Simulation summary

Compound & System & Method & Remark & E_ads (negative for stable adsorption) [eV] \\
\hline
InMe3 adsorbed on α-cristobalite SiO2(101) with 2.4 OSiMe3 and 2.4 OH per nm² & adsorbed without dissociation, 0.61/nm² & r2SCAN+rVV10 & not checked against measurements; distant slab atoms move, so it may depend on the cell's size; one of several forms of this termination & -0.72 \\